DFT results

| Compound | Symmetry | Case | Method | Remark | Highest zone-center phonon frequency [cm⁻¹] |
|---|---|---|---|---|---|
| Mg2MoN3 | C2/c | - | PBEsol | without LO-TO splitting | 785 |
| Au12Pb3Sb | #42 | - | SevenNet-l3i5 (machine-learned potential) | without LO-TO splitting | 143 |
| Na4CuCl5 | #160 | - | MACE-MPA-0 (machine-learned potential) | without LO-TO splitting | 252 |
| Be8ZrTa3 | #69 | - | HSE06 | without LO-TO splitting | 721 |
| LiO2I | #63 | - | rev-vdW-DF2 | without LO-TO splitting | 634 |
| CTe2 | #136 | - | rVV10 | without LO-TO splitting | 1053 |
| ThFe2Si2 | I4/mmm | - | PET-OMat-S (machine-learned potential) | without LO-TO splitting | 411 |
| Si4Ge3Sn | Pmm2 | +4.5% biaxial strain in the (010) plane | SevenNet-l3i5 (machine-learned potential) | without LO-TO splitting | 329 |